r²SCAN run on yttrium scandate (R3̄, No. 148) finished: shear modulus = 73 GPa, Young's modulus (Y) = 191 GPa